CH2CO(ads) → CHCO(ads) + H(ads) on the Cu(111) surface
functional: rev-vdW-DF2
breaking C-H bond distance at the TS: 1.55 Å
magnitude of the TS imaginary frequency with the slab atoms held fixed: 1133 cm-1
net atomic Bader charges summed over the adsorbate in the transition state: -0.29 e
ZPE correction to E_a,fwd: -0.17 eV